r2SCAN run on indium antimonide (InSb) [No. 187] (remark: doubtful: the k-mesh, or the interpolation on it, may be too coarse) finished: mean NN distance = 3.365 Å, lattice constant a = 3.372 Å, c-axis lattice parameter = 5.489 Å
r2SCAN run on Cs2SnH5F [No. 107], constrained to the Rb2SnH5F lattice finished: mean NN distance = 2.114 Å, Cs-site bond length averaged over the 12 nearest neighbours = 3.048 Å
r2SCAN run on ReWCr10 [No. 2], under biaxial strain of +3% in the (001) plane, other dimensions fixed finished: mean NN distance = 2.514 Å, shortest Re–X distance (X in the first shell) = 2.570 Å, longest Re bond length in the first coordination shell = 2.980 Å
r2SCAN run on MoAlOF2 [No. 123], constrained to the MoInOF2 lattice finished: mean NN distance = 2.221 Å, Al-site bond length averaged over the 12 nearest neighbours = 2.967 Å
PBEsol run on AgAu2Sb [No. 123], constrained to the InAu2Sb lattice finished: mean NN distance = 2.812 Å, Ag-site bond length averaged over the 6 nearest neighbours = 2.819 Å
r2SCAN run on Y2ScIrAl3Sn2 [No. 38], constrained to the Y2ScIrGa3Sn2 lattice finished: mean NN distance = 2.753 Å, average distance from the Al site to its first coordination shell = 2.974 Å
r²SCAN+D3(BJ) run on molybdenum hexafluoride (MoF6) [No. 62], under uniaxial strain of +1.5% in the [001] direction finished: mean NN distance = 1.836 Å, shortest Mo–X distance (X in the first shell) = 1.834 Å, longest Mo bond length in the first coordination shell = 1.840 Å
r2SCAN run on SnAl2C [No. 166], constrained to the GaAl2C lattice finished: mean NN distance = 2.163 Å, Sn-site bond length averaged over the 2 nearest neighbours = 2.518 Å
r²SCAN+rVV10 run on Re3Se2Te4 [No. 187], constrained to the W3Se2Te4 lattice finished: mean NN distance = 2.637 Å, Re-site bond length averaged over the 6 nearest neighbours = 2.637 Å
PBEsol run on CoFe3Ni4 [No. 123], strained +3% in shear between [100] and [001] finished: mean NN distance = 2.445 Å, shortest Fe–X distance (X in the first shell) = 2.452 Å, longest Fe bond length in the first coordination shell = 2.528 Å
r2SCAN run on U3Si [I4/mcm], +3.6% biaxial strain in the (100) plane, other dimensions held finished: mean NN distance = 2.922 Å, shortest Si–X distance (X in the first shell) = 2.978 Å, longest Si bond length in the first coordination shell = 3.099 Å
r2SCAN run on Mo5CuAl4 [No. 123], constrained to the Ti5CuAl4 lattice finished: mean NN distance = 2.777 Å, Mo-site bond length averaged over the 12 nearest neighbours = 2.808 Å
r2SCAN run on Ga5As4Sb [R-3m], on the lattice of In5As4Sb finished: mean NN distance = 2.648 Å, Ga-site bond length averaged over the 6 nearest neighbours = 2.927 Å
r2SCAN run on CsRb3Cd4O2S4 [No. 1], constrained to the CsRb3Cd4O2Se4 lattice finished: mean NN distance = 2.530 Å, S-site bond length averaged over the 3 nearest neighbours = 2.637 Å
PBEsol run on calcium orthovanadate (Ca3V2O8) [No. 5], constrained to the Sr3V2O8 lattice finished: mean NN distance = 1.881 Å, average distance from the Ca site to its first coordination shell = 2.701 Å
r2SCAN run on TaZnCd2In3 [No. 12], constrained to the VZnCd2In3 lattice finished: mean NN distance = 2.922 Å, Ta-site bond length averaged over the 12 nearest neighbours = 2.964 Å